{"formula": "CaRuFeP2", "sg": "I-4m2", "xc": "PET-OMat-S (machine-learned potential)", "cell volume per atom [Å^3/atom]": 15}